Calculated properties

Compound	Symmetry	System	Functional	Result
Na₆MgCl₈	Fm-3m	-	r²SCAN	formation energy -2.12 eV per atom
LaY₃O₆	R3	-	GGA-PBE	formation energy -3.48 eV per atom
HfZr₂Ir₃Sb₃	P3m1	start: r²SCAN	G₀W₀@r2SCAN	least direct gap by G0W0 from r2SCAN 1.93 eV; excess of the least direct gap over the band gap by G0W0 from r2SCAN 0.00 eV
LuOsBe	P6₃/mmc	-	r²SCAN	volume 16.4 Å³ per atom